Computed values

| compound | symmetry | functional | E$_{f}$ [eV atom⁻¹] |
|---|---|---|---|
| YIn$_{3}$O$_{6}$ | R3 | DFT-PBEsol | -2.14 |